First-principles data

Crystal & Symmetry & Functional & Lowest zone-center optical phonon frequency (negative if imaginary) [1/cm] \\
\hline
NbMoO4 & I-4m2 & PET-OMAD-S (machine-learned potential) & 116.1 \\